First-principles data

* clean Ru(0001) surface, surface Ru atom (bonded to 9 Ru, and to Al of the adsorbate; level with the adsorbate-free surface's top heavy atom; one of 2 alike) beside reacted AlMe2(OiPr) (split into C4H10AlO (on Ru) and CH3 (on Ru)), θ = 0.99 nm⁻²: PBEsol ΔSCF on r²SCAN+rVV10 geometries (remark: its lab check passed, but had no case like this; other products may be lower) ruthenium 3d5/2 electron binding energy below the Fermi level after calibration against a single experimental peak 279.56 eV, ΔE_B(Ru 3d5/2) relative to the substrate line -0.43 eV
* RhSi (Pnma), interstitial Rh: r²SCAN + transition-state theory with r²SCAN vibrations (remark: this method missed its lab check on diffusion in compounds) log10(D_defect,b / cm² s⁻¹) at 300 °C -10.6
* cubic BN, F_{N} defect, N_defect = 1e20 cm^-3, charge state +2, free-carrier scattering omitted: PBEsol (partly with r²SCAN force constants) + T-matrix and Boltzmann transport (remark: the same calculation in r2SCAN missed its lab check on dopants that give free carriers; the defect's scattering is probably a little low) mode-averaged phonon-defect scattering rate at 3 THz with only the interatomic force constants (IFCs) perturbed 0.45 ns⁻¹, mode-averaged phonon-defect scattering rate at 4 THz with only the interatomic force constants (IFCs) perturbed 1.8 ns⁻¹, mode-averaged phonon-defect scattering rate at 6 THz with only the interatomic force constants (IFCs) perturbed 27 ns⁻¹, mode-averaged phonon-defect scattering rate at 8 THz with only the interatomic force constants (IFCs) perturbed 360 ns⁻¹, mode-averaged phonon-defect scattering rate at 12 THz with only the interatomic force constants (IFCs) perturbed 29 ns⁻¹, mode-averaged phonon-defect scattering rate at 16 THz with only the interatomic force constants (IFCs) perturbed 83 ns⁻¹
* [Fe(NO3)2(H2O)4]⁺ dissolved in water, octahedral, sextet, ligand bound by 2 O; ligand, in any protonation state: nitrate: B3LYP-D4/C-PCM with no outer waters largest harmonic wavenumber 3800 cm^-1
* amorphous InGaZnO4 (cooled at 3 K/ps), O atom (bonded to 1 In, 1 Ga and 1 Zn; 3.34 Å from the defect) at interstitial H (charge +1; as a hydroxyl; nearest metals Ga at 2.3 Å, Ga at 2.6 Å, In at 2.8 Å, In at 3.1 Å and In at 3.1 Å): LAK on r²SCAN geometries (remark: such values missed their lab check; a learned potential made the glass) C_Q(¹⁷O) 5.14 MHz
* gaseous InHEt2, name: diethylhydridoindium: ωB97M-V without VV10//ωB97X-D3(BJ) permanent dipole moment 0.66 D
* free-standing Hf0.5Zr0.5O2 slab (parent phase: polar orthorhombic Pca21, orientation: (011), cation layers: 8), polar axis: c, ordering: alternate Hf/Zr planes, surface substitution: O → 2 F, count on each face: 2 per 37 Å² cell: r²SCAN on r²SCAN+rVV10 geometries (remark: not checked against measurements) ΔE_bulk of the parent phase relative to the m-phase (P21/c) 54.6 meV per cation, vacuum level on the side the polarization points toward minus that on the opposite side -1.66 eV
* removal of C2H4 from gaseous Ru(C2H4)(CO) to leave Ru(CO): r²SCAN-D4//ωB97X-D3(BJ) (remark: not checked against measurements; a ground state's spin is unsure) bond dissociation energy at 0 K 1.61 eV
* NiSi2, open step along [11-2] on the (111) surface, fluorite structure, unreconstructed, terrace ending in a whole Si-Ni-Si layer, one layer high, from the vicinal (021) surface with terraces 3.8 Å wide, second lowest-energy edge termination in PBEsol at midway chemical potentials, whose least coordinated atom is Ni with 4 neighbours, with 1 fewer Si atom per period than the crystal and its terraces would have, mean over the Si atoms with 7 neighbours within 2.80 Å: DFT-PBEsol atomic shift from the bulk-truncated position perpendicular to the vicinal plane (positive toward the vacuum) -0.08 angstrom, mean bond strain with respect to the bulk crystal -0.8 %
* the reaction CCHCH(O)CHC* → CCHCHCHC* + O* on Ir(111): r²SCAN+rVV10//rev-vdW-DF2 (remark: not checked against measurements) reaction energy for separately adsorbed reactants and products -0.72 eV
* β-Si3N4 (0001) slab with 6.0 surface NH2 and 6.0 surface NH per square nanometer, etch step (*N)2(*NH)SiF + H2O(g) → (*N)(*NH)SiF(OH) + *NH (H2O breaking the Si-N back bond (to *N)), 1.50 nm^2 surface supercell: r²SCAN+rVV10 (remark: not checked against measurements) E_ads of the reactant prior to reaction (more negative = stronger binding) -0.44 eV, reaction energy with the separated reactants as the zero of energy 0.29 eV, reaction energy relative to the separated reactants, at the most favorable site found -0.17 eV
* amorphous In-Zn-O with In:Zn = 5:1, O atom (bonded to 4 In; 2.84 Å from the defect) at interstitial H (charge +1; as a hydroxyl; nearest metals In at 2.6 Å, In at 2.7 Å, In at 2.7 Å, In at 2.8 Å and In at 3.0 Å): DFT (r2SCAN) (remark: such values missed their lab check; a learned potential made the glass) C_Q(¹⁷O) -2.06 MHz, quadrupolar asymmetry parameter η_Q 0.62
* amorphous mixed oxide of indium, gallium and zinc in the atomic proportions 1:1:4, Zn atom (bonded to 4 O; 2.51 Å from the defect) at interstitial H (charge +1; as a hydroxyl; nearest metals Zn at 2.5 Å, In at 2.6 Å, Ga at 2.7 Å, In at 2.8 Å and Zn at 2.9 Å): LAK on r²SCAN geometries (remark: such values missed their lab check; a learned potential made the glass) nuclear quadrupole coupling constant C_Q of ⁶⁷Zn -16.0 MHz
* clean W(110) surface, reaction HexSH → C6H13S* + H* (by S-H scission; HexSH = hexanethiol), A = 1.13 nm², P = 10 Pa: transition-state theory on optB88-vdW//r²SCAN+rVV10 (remark: r2SCAN+rVV10 missed its lab check on sticking probabilities; an upper limit; no saddle was found) lg of the reactive collision probability at the surface at 250 °C 0.0
* a rearranged form of hydroxylated hexagonal La2O3(0001), with OH, after adsorbing 6.7 HCl per nm², 1.20 nm² cell: r²SCAN+rVV10 (remark: a rebuilt layer, which a real surface needn't reach; from a provisional projection) average ICOHP per intact O–La backbond prior to modification, for raised surface O coordinated to 1 added H -3.73 eV, average ICOHP of the intact O–La back bonds after modification for a lifted surface O atom bonded to 1 added H -2.71 eV
* HfSiO4 (I41/amd), Ge on Hf's site, in its lowest form at each charge: DFT (r2SCAN) (remark: not checked against measurements) ε(0/2−) − E_v 3.19 eV, linear pressure coefficient of ε(0/-2) − E_VBM 61 meV/GPa, shift per unit pressure of the (0/-2) trap depth measured from the conduction band edge, E_C − E_T -36 meV/GPa
* Co2YSi2 (#139), J ⟂ [1-10] within the (111) surface plane, single crystal, Fuchs-Sondheimer-type diffuse surfaces with p = 0: r²SCAN + a Boltzmann size-effect model (remark: not checked against measurements; its bulk resistivity comes from a calculation that missed its lab check) thin-film resistivity at 295 K and 5 nm thickness 17.4 μΩ-cm, thin-film resistivity at 295 K and 10 nm thickness 13.0 μΩ-cm, thin-film resistivity at 295 K and 20 nm thickness 10.7 μΩ-cm
* perovskite-phase SrTiO3 with Zr occupying 1 of the Ti sites in 4 formula units, strained (001) film lattice-matched in plane to SrRuO3, P1 space group, indexed on the pseudocubic cell with a ≤ b: DFT (LDA) (remark: not checked against measurements; functionals give different space groups; for one orientation of the dopants) unit-cell edge length a 3.864 angstrom, unit-cell edge length b 3.864 angstrom, unit cell parameter c 3.976 angstrom, V_cell/Z 59.36 Å3, mean interoctahedral B–X–B bond angle 167.7 deg
* bare TiN(100), reaction WF6 → WF5* + F* at a full inhibitor layer of butanethiol (bound by BuSH → C4H9S* + ½ H2; 5.6 per nm²), 1.78 nm² cell: rev-vdW-DF2//r²SCAN+rVV10 (remark: not checked against measurements; an unconfirmed saddle; other bonds change too; the inhibitors move aside, over an unknown barrier; the reference layer relaxed to a lower form) apparent activation energy relative to the separated reactants 1.77 eV, E_TS(inhibited) − E_TS(uninhibited), each at its best site 4.13 eV
* coincidence interface of Rh(111) with O-terminated α-quartz SiO2(0001), 13:4 coincidence cell, rotation angle 13.9°, SiO2 strained by -1.5% and -1.5%: r²SCAN+rVV10 (remark: not checked against measurements; an idealized interface; the bare oxygen-rich face may have a lower form; its electronic or magnetic state is unsure; the clean interface may be only metastable) cleavage energy within the Rh, with the interfacial Rh layer remaining attached 5.44 J/m^2
* elementary step C2H4* + * → CH2CH* + H* on C54-TiSi2(111) with Si termination: harmonic transition-state theory on optB88-vdW//rev-vdW-DF2 (remark: the same calculation in rev-vdW-DF2 missed its lab check on barriers) log10 k_f(200 °C) in s⁻¹ 6.4, log10 k_f(300 °C) in s⁻¹ 7.5, log10 k_f(400 °C) in s⁻¹ 8.4, log10(k_rev/s⁻¹) at 300 °C, per site at unit coverages 6.6, log10 of the reactive sticking coefficient at 300 °C -3.1
* one N2 molecule on free-standing graphene with a ten-atom hole (two fused rings) whose 8 rim atoms each carry one H: r²SCAN+rVV10 (remark: r2SCAN+rVV10 missed its lab check on the few such cases measured) ΔE (free gas → permeation TS) 0.237 eV, physisorption binding energy E_b (negative for a bound state) -0.125 eV, diffusion barrier through the sheet, starting from the physisorption site 0.36 eV
* AlN (#186), hexagonal wurtzite, hydrostatic pressure held at 8 GPa, shear in the (0001)[1-100] system, other stresses kept at their hydrostatic values, stress and strain zeroed after pressurization: DFT (r2SCAN) smallest aluminum–nitrogen separation at maximum stress between atoms that were neighbours at zero strain 1.84 angstrom, max. Al-N interatomic distance at max. stress (zero-strain neighbor list) 1.94 angstrom
* free-standing ZrO2 slab (parent phase: polar orthorhombic Pca21, orientation: (011), cation layers: 8), polar axis along c, 1 × (O → 2 F) per face per 38 Å² cell, face polarity as cut: r²SCAN+rVV10 (remark: not checked against measurements; the film left that phase as it relaxed, and what it became depends on the search) average Bader charge per cation in cation layer 7 from the P+ surface 2.69 e, average Bader charge per cation in cation layer 8 from the P+ surface 2.66 e
* process AlH2(NiPr2)(g) + e⁻ → AlH2(g) + NiPr2⁺(g, rearranged) + 2e⁻: PBE0-D3(BJ)//ωB97X-D3(BJ) (remark: not checked against measurements) 0 K thermochemical threshold energy 8.93 eV
* the gas-phase dissociative ionization e⁻ + WO2(OH) → WO(OH) + O⁺ + 2 e⁻: r²SCAN-D4//ωB97X-D3(BJ) (remark: not checked against measurements) 0 K thermochemical threshold energy 21.11 eV
* amorphous SiO2 slab bearing 4.1 OH per square nanometer of surface, band of the O-H stretch of hydrogen-bonded OH bonded to Si (the higher in wavenumber of 2 such; 2 modes per cell) at the reacting site after the step O-H* + SiMe3Cl → O-SiMe3* + HCl, supercell cross-section 1.5 nm²: DFT-PBEsol (remark: one small patch, and a learned potential made the glass; the product may have lower forms) average interatomic distance in the bonds that stretch 0.991 angstrom
* Si–O bond cleavage in Si(OH)3-OGa(OH)2(H2O) (gallium silicate cluster model) by HF with H3O⁺ in aqueous solution, associative route in 1 M pre-associated etchant with 3 extra explicit solvent waters: PBE0-D3(BJ)/SMD//B3LYP-D4 (remark: this method missed its lab check; includes the metal's uptake of water; the metal may hold too few waters; forms with a further bridge, which can be much lower, were left out) relative free energy ΔG of the adduct INT3 at 25 °C with the separated reactants as reference 2.1 kJ/mol, G(INT4, adduct) − G(separated reactants) at 25 °C -13.2 kJ/mol, relative free energy ΔG of the Si–O bond-breaking transition state TS5 at 25 °C (separated reactants taken as zero) 3.9 kJ/mol, product-complex free energy at 25 °C, referenced to the free reactants -33.0 kJ/mol
* gaseous SbOCl2, name: dichlorooxoantimony: PBE0-D3(BJ)//ωB97X-D3(BJ) (remark: not checked against measurements) vertical IE 10.55 eV, AIE (cation rearranges) 9.33 eV, EA (vertical) 3.45 eV, electron affinity (adiabatic) 3.94 eV, E(neutral) − E(anion) at the anion's equilibrium geometry 4.24 eV
* single Mo adatom on fcc Co(100): r²SCAN+rVV10 (remark: this method missed its lab check on barriers) E_d (hopping, easiest direction) 0.342 eV, exchange diffusion barrier with a surface atom 1.252 eV
* second intermediate along the pathway by which H3PO4 breaks the Ga–As bond of Ga(OH)2(H2O)-AsH2 (a cluster representing GaAs) in water, 2 further explicit waters, etchant at 1 mol/L, a path on which the metal first binds the new group; at this point: with the bond whole and a new group other than water on the metal: ωB97M-V/SMD//B3LYP-D4 Ga–As(leaving group) Wiberg bond index 0.73, charge of the central Ga in Knizia's intrinsic atomic orbital scheme 1.19 e, leaving As atom charge (IAO) 0.42 e
* bilayer α-In2Se3 with oppositely polarized layers (tetrahedral sides outward) sliding from AbBcA BaCcB into AbBcA CbAaC registry, out-of-plane pressure of 1 GPa, stacking labeled bottom to top, anions in uppercase: DFT (LDA) (remark: not checked against measurements) single-layer 2D elastic constant C11 71.7 N/m, single-layer 2D elastic constant C12 30.3 N/m